First-principles data

- BaPd2As2 in P4/mmm, No. 123, Sb_As defect, 8.33% Sb: DFT-r2SCAN density of states within about 0.4 eV of the Fermi level 0.467 states/eV per atom
- (10-10)-oriented TaAl surface in R-3m, No. 166, 6.8 Å film: DFT-PBE density of states within about 0.2 eV of the Fermi level 0.844 states/eV per atom
- (10-11)-oriented ilmenite-type NaNbO3 surface, 8.9 Å film: DFT-PBE ionization energy 6.41 eV
- In5GaTe4Se2, sheet: PBE+rVV10L (remark: doubtful: it includes the strain energy of another functional's geometry) energy of mixing from In5GaSe6 and In5GaTe6 as such sheets 2.640 meV/atom
- Hg2SiO4 in Fddd, No. 70, V_O (q = 0) defect, 28-atom cell, from the pure elements: PBE+D3(BJ) formation energy 3.13 eV
- Al3GaSbAs3 in R3m, No. 160: GFN1-xTB (tight binding) volume 23.2 Å³/atom
- In4N3As in Cm: DFT-PBEsol mean distance from In to its 2 nearest neighbours 2.199 Å
- (010)-oriented LaTaO4 surface in C2/c, No. 15, 5.7 Å film: DFT-PBEsol ionization energy 6.82 eV
- MgSn5O6 in Pm, No. 6: MACE-MPA-0+D3(BJ) (machine-learned potential) lowest optical phonon at the zone centre (negative if imaginary) 52.00 cm⁻¹
- (110)-oriented zincblende CdS surface in F-43m, No. 216, 10.3 Å film: DFT-PBEsol electron affinity 4.40 eV; vs measured: CdS (P63mc): electron affinity 4.5 eV (approximate value)
- (110)-oriented Ti2CN surface in P4/mmm, No. 123, 6.4 Å film: PET-MAD-S 1.6 (machine-learned potential) surface energy 1.67 J/m2
- In3Al2GaP3As3 in Cm: DFT-PBEsol mean electron effective mass 0.07 m_e
- RbZrFeAs2 in I-4m2, (100) surface, 4.2 Å film: DFT-PBEsol density of states within about 0.2 eV of the Fermi level 0.468 states/eV per atom, spin polarisation near the Fermi level -83.97 %, largest spin moment on one atom 2.621 μB
- Ta3B2, (100) film, about 9 Å thick, with V for the outermost Ta: DFT-PBE mean distance to the nearest neighbour 2.148 Å, height between the outermost atoms 7.773 Å, distance from a replaced site to the nearest atom of the rest of the film 2.204 Å
- SiGe3N4O2 in P1: DFT (LDA) volume 12.8 Å³/atom
- Sb2SeSI2 in Pmc21: DFT (LDA) mean electron effective mass 0.30 m_e
- K2PtCl4 in P4/mmm, No. 123, V_K (q = 0) defect, 28-atom cell: DFT (LDA) net spin moment of the cell 0.998 μB, largest spin moment on one atom 0.146 μB
- (001)-oriented MnAl12 surface in Im-3, No. 204, 11.1 Å film: DFT-r2SCAN calculated band gap 0.00 eV
- Rh2CoNi2Al5 in C2/m, (100) surface, 11.7 Å film: DFT-PBEsol density of states within about 0.2 eV of the Fermi level 0.465 states/eV per atom
- (11-20)-oriented AuCoAs2 surface in P-3m1, No. 164, 7.7 Å film: SevenNet-l3i5 (machine-learned potential) surface energy 0.80 J/m2
- Fe2Co2Ni in C2/m: PET-OMat-S (machine-learned potential) volume 11.2 Å³/atom
- Cs2SnBrI5 in I4mm, No. 107, I_Sn (q = 0) defect, 36-atom cell, from the pure elements: r²SCAN+rVV10 (remark: doubtful: it includes the strain energy of another functional's geometry) formation energy 3.43 eV
- (11-20)-oriented RuRh surface in R-3m, No. 166, 8.0 Å film: DFT-PBEsol calculated band gap 0.00 eV
- Ga2AlAs3 in Cm, No. 8, As_Al (q = 0) defect, 30-atom cell, from the pure elements: DFT-PBEsol (remark: doubtful) formation energy 2.11 eV
- GaAlO3 in R3m, No. 160: PBE+D3(BJ) formation energy -2.34 eV/atom
- rhombohedral BiFeO3, V_Bi (q = 0) defect, 40-atom cell: optB88-vdW net spin moment of the cell 1 μB, largest spin moment on one atom 3.569 μB
- MgCd2ZnO4 in P3m1: MACE-MPA-0 (machine-learned potential) shear modulus (Hill average) 26.28 GPa, Young's modulus (Hill average) 72.33 GPa, elastic constant C11 130.2 GPa, elastic constant C12 72.67 GPa, elastic constant C13 76.95 GPa, elastic constant C33 169.2 GPa
- SnSiO4 in Cmmm: DFT-PBE volume 10.2 Å³/atom
- (11-20)-oriented ZrSiC2 surface in P63mc, No. 186, 6.6 Å film: DFT-PBE surface energy 1.16 J/m2
- Cs3BrI2 in Cmmm, No. 65: DFT-PBEsol mean electron effective mass 0.29 m_e
- ordered Hf0.5Zr0.5N in P-6m2, No. 187: DFT-PBEsol (remark: doubtful) mean Fermi velocity 4.745 10⁵ m/s
- Ca3H2I4 in I4/mmm, No. 139: MACE-MPA-0+D3(BJ) (machine-learned potential) volume 37.4 Å³/atom